First-principles data

a free-standing (011) film of 5 cation layers cut from polar orthorhombic (Pmn21) HfO2, indexed on a 3.4 × 5.1 × 3.8 Å cell, with 2 × (O replaced by NH) on each face per 43 Å² cell | PBEsol on r2SCAN+rVV10 geometries (remark: not checked against measurements; it may have no barrier to the lower form; sensitive to the arrangement of H; only metastable) | electron potential energy in vacuum outside the positive polar surface minus that outside the negative one -1.96 eV
a free-standing (111) film of 5 cation layers cut from polar orthorhombic (Pca21) Hf0.5Zr0.5O2, polar axis c, Hf and Zr in alternate planes, with 1 × (O added as a peroxide) on each face per 45 Å² cell | LDA on r2SCAN+rVV10 geometries (remark: not checked against measurements; it may have no barrier to the lower form; only metastable) | electron potential energy in vacuum outside the positive polar surface minus that outside the negative one -1.73 eV